Computed values

Crystal & Space group & System & Theory & Remark & Result \\
\hline
ReNb$_{2}$ZrS$_{8}$ & P3m1, no. 156 & +1.6% biaxial strain in the (0001) plane & r²SCAN+SOC & doubtful: the cells may be in different spin or electronic states, so their differences needn't come from the stated change & density of states within about 0.4 eV of the Fermi level 0.449 states/eV per atom; largest spin moment on one atom 0.541 μB \\
tetragonal CoPt$_{4}$Zn & P4/mmm & - & r²SCAN & - & density of states within about 0.4 eV of the Fermi level 0.636 states/eV per atom; spin polarisation near the Fermi level -32.92 %; largest spin moment on one atom 2.253 μB \\
Cu3AsS4 & P-43m & - & PBEsol & - & density of states within about 0.4 eV of the Fermi level 0.384 states/eV per atom \\
tetragonal Ir$_{4}$PdAuZn$_{6}$ & I4/mmm & +2% [001] uniaxial strain & BLYP & - & density of states within about 0.4 eV of the Fermi level 0.459 states/eV per atom \\